According to r2SCAN+rVV10 with HSE06 band edges, Er on In's site in InGaAs2 (space group I-42d) (in the growth that favours it most) has a ΔH_f (E_F = E_VBM + E_g/2) of 1.78 eV.